free-standing (111) slab of polar orthorhombic (Pca21) ZrO2 with 5 cation layers, polar axis c, with 3 H2O taken up on each face per 46 Å² cell by r2SCAN+rVV10 (remark: this method missed its lab check; includes the effect of the field from its faces' net charge) => energy change from the bare film (per H2O taken up, negative if favorable) -1.396 eV